[DFT (PBEsol)] ordered Ge0.5Si0.5O2 (Cmmm), at 1.5 GPa (remark: without LO-TO splitting): highest Γ-point phonon frequency = 879 1/cm